At the DFT (r2SCAN) level, the (11-23) face of MoN3NbTi (space group R3c, #161) shows a surface energy of 2.47 J/m2.

According to DFT (PBEsol), the (111) face of Ag7Bi8CsF32 (space group I4/mmm, #139) has a surface energy of 0.23 J/m2.

According to DFT (r2SCAN), the (111) surface of CaAlSiBO6 (space group C2) has a surface energy of 1.14 J/m2.

According to DFT (r2SCAN), the (01-12) surface of BaSr2As2 (space group P-3m1) has a surface energy of 0.52 J/m2.